| crystal | symmetry | functional | remark | result |
|---|---|---|---|---|
| FeCoPd | Pnma, No. 62 | PBEsol | - | lowest zone-centre optic mode frequency (negative when imaginary) 80.71 1/cm |
| Sc2IrCoGa4 | Amm2, No. 38 | SevenNet-0 (machine-learned potential) | - | lowest zone-centre optic mode frequency (negative when imaginary) 59.38 1/cm |
| Hf3NbCN3 | Amm2, No. 38 | PBEsol | - | lowest zone-centre optic mode frequency (negative when imaginary) 96.89 1/cm |
| LiNbCoAl | F-43m | PBEsol | - | lowest zone-centre optic mode frequency (negative when imaginary) 232.5 1/cm; absorption edge at α = 10 μm⁻¹ 1.231 eV; reflectivity R(λ = 589 nm) 67.73 %; index of refraction n for 589 nm light 5.221; extinction coefficient at 589 nm 5.101; index of refraction n for 193 nm light 1.589 |
| Zr2TiSn2Se10 | P3m1 | PET-MAD-S 1.6+D3(BJ) (machine-learned potential) | - | lowest zone-centre optic mode frequency (negative when imaginary) 13.59 1/cm |
| Cd2HgS2Te | I-4m2, No. 119 | Stillinger-Weber (force field) | - | lowest zone-centre optic mode frequency (negative when imaginary) 70.19 1/cm |
| Au3Cu3Ga2 | Pmmm, No. 47 | HSE06 | doubtful: it relaxed to a cell whose proportions differ from the given one's by over 8% | lowest zone-centre optic mode frequency (negative when imaginary) 38.55 1/cm |
| ZrCo2SiGe | I4mm, No. 107 | PET-OMat-S (machine-learned potential) | - | lowest zone-centre optic mode frequency (negative when imaginary) 68.18 1/cm |